* first activated complex in the rupture of the Si–N linkage of SiF3-N(CH3)SiH3 (cluster representing SiCN) by H2O with the participation of H3PO4 in the aqueous phase, 3 further explicit waters, etchant at 1 mol/L, associative path; at this point: Si-O forms: ωB97M-V/SMD//B3LYP-D4 WBI of the Si–N bond to the leaving group 0.82, intrinsic atomic orbital partial charge on the central silicon atom 2.00 e, q_IAO(leaving N) -1.04 e, Wiberg bond index (WBI) for the incipient Si–O bond 0.18
* first transition state for cleavage of the Si–N bond in the SiCN cluster model Si(CH2SiH3)(OH)2-NHSiH3 by H2F3⁻ in aqueous solution, 3 further explicit waters, etchant at 1 mol/L, associative path; at this point: Si-F forms: ωB97M-V/SMD//B3LYP-D4 WBI of the Si–N bond to the leaving group 0.52, intrinsic atomic orbital partial charge on the central silicon atom 1.76 e, q_IAO(leaving N) -0.97 e, Wiberg bond index (WBI) for the incipient Si–F bond 0.17
* fourth transition state (TS4) of H3PO4 attack on the Si-N bond of the silicon nitride model cluster Si(NH2)3-NH2 in water, 4 further explicit waters, etchant at 1 mol/L, associative path; at this point: Si-O forms: ωB97M-V/SMD//B3LYP-D4 WBI of the Si–N bond to the leaving group 0.51, intrinsic atomic orbital partial charge on the central silicon atom 1.75 e, q_IAO(leaving N) -0.76 e, Wiberg bond index (WBI) for the incipient Si–O bond 0.15
* the first intermediate in the aqueous cleavage of the Si-N bond of SiF2-NH in the ring SiF2NH(SiH2NH) (a cluster model of silicon nitride) by HF, 3 further explicit waters, etchant at 1 mol/L, associative path; at this point: adduct: ωB97M-V/SMD//B3LYP-D4 WBI of the Si–N bond to the leaving group 0.69, intrinsic atomic orbital partial charge on the central silicon atom 1.91 e, q_IAO(leaving N) -1.18 e